Q: What does PBE give for Na2TaNbO6 (R3) (uniaxial strain ε = +0.75% along [0001]) (remark: doubtful)?
A: The min. Na–1NN distance is 2.457 Å.

Task: estimate the BLYP result for TaNb2P3 (C2).
Answer: formation enthalpy -0.86 eV per atom

Q: What does HSE06 give for K3Cl2Br (P-6m2)?
A: The computed bandgap energy is 5.47 eV.

Q: What does PBE give for ordered Ge0.375Si0.625 (P3m1)?
A: The atomic volume is 21.7 A^3/atom.